Computed values

| crystal | space group | case | functional | calculated direct band gap [eV] |
|---|---|---|---|---|
| tetragonal Ga2GeSe(110) | I-42d | 10.1 Å slab | HISS | 1.653 |
| monoclinic InGa2Al2P5 | Cm | - | GGA-PBEsol | 1.756 |